Calculated properties

Calculations on C22H24Cd2N10O12S2 [No. 2] with r²SCAN+SOC yield a magnitude of the valence-band spin splitting of 0.00 meV, a spin-splitting parameter α of the valence band of 0.00 eV Å, a spin splitting of the conduction band of 0.00 meV and a CB spin-splitting coefficient α of 0.00 eV Å. With r2SCAN, we obtain for Y5Al3 [No. 193] a net magnetization of 0.13 Bohr magnetons per atom. Calculations on CaTaIr [No. 129] with r2SCAN yield a D(E_F) of 0.60 per eV per atom. Calculations on YBi2 [No. 140] with r²SCAN+rVV10 yield a mean Bader atomic volume of yttrium of 17.8 Å³ and a mean Bader atomic volume of bismuth of 37.9 Å³. With r2SCAN, we obtain for Cu5Zn [No. 65] a zz component of the Zn electric-field-gradient tensor in its principal axis system of -0.03 ×10²¹ V/m². With r2SCAN, we obtain for ZrRh3Ga2 [P-3m1] a ρλ along the worst axis of 27.8 ×10⁻¹⁶ Ω m². With r2SCAN, we obtain for LaNi10Si2 [No. 71] a La-5d N(E_F) per eV per La atom of 0.17, a La-4f N(E_F) per eV per La atom of 0.043, a Ni-3d N(E_F) per eV per Ni atom of 0.81 and a Si-3p N(E_F) per eV per Si atom of 0.26. With r2SCAN, we obtain for Li2Cu2IrO6 [No. 12] a theoretical electronic band gap of 0.39 eV. With r²SCAN+rVV10, we obtain for Tl2TbTmS4 [No. 10] an electron effective mass at 9° from the normal to the ab plane of 0.62 m_0, a m_e* at 9° from a of 1.1 m_0 and an electron effective mass along the b axis of 1.1 m_0. Calculations on Y2Pd2Si [C2/c] with r2SCAN yield an intensity reflection coefficient at 450 nm of 45 %, an intensity reflection coefficient at 550 nm of 52 %, an intensity reflection coefficient at 633 nm of 55 % and an intensity reflection coefficient at 650 nm of 56 %. Calculations on C5H7BClNO2 [No. 7] with r²SCAN+rVV10 yield a mean Bader atomic volume of carbon of 10.9 Å³, a mean Bader atomic volume of hydrogen of 4.2 Å³, a mean Bader atomic volume of boron of 1.9 Å³, a mean Bader atomic volume of oxygen of 18.3 Å³, a mean Bader atomic volume of nitrogen of 13.5 Å³ and a mean Bader atomic volume of chlorine of 32.8 Å³. With r²SCAN+U, we obtain for manganese trifluoride (MnF3) [No. 150] an E_f of -2.75 eV/atom. In the lab, MnF3 (C2/c) shows a formation enthalpy of -1071 kJ/mol (298.15 K).